DFT results

Compound  Space group  System  Functional  max. principal κL (300 K, BTE, r2SCAN) [W/(m·K)]  Average lattice thermal conductivity κL at 300 K without isotope scattering (Boltzmann transport equation, r2SCAN) [W/(m·K)]  Four-phonon contribution to the total scattering rate of heat-carrying phonons at 300 K (BTE, r2SCAN) [%]  Λ at κ_cum/κL = 0.5 (r2SCAN phonon BTE, 300 K) [nm]  r2SCAN-BTE κl ∥ a at 300 K [W/(m·K)]  Lattice thermal conductivity along the b axis at 300 K (BTE, r2SCAN) [W/(m·K)]
Cu2ZnSiTe4  I-4  temperature: 300  r2SCAN  7.81  7.96  13.5  129.9  7.81  7.81
Be2CuBS4  I-42m, No. 121  temperature: 300  r2SCAN+rVV10  24.60  24.06  6.5  200.6  23.05  23.05